Calculated properties

wurtzite AlN in P63mc, Tc on Al's site, charge +1, spin 1/2, about Cs symmetry, nucleus: Al with 4 N at 1.86 to 1.95 Å, 2.93 Å from the atom with the most spin
functional: DD-PBE0 on HSE06 geometries
²⁷Al quadrupolar coupling constant: 8.19 MHz
Voronoi atomic spin population ρ: 0.010 electrons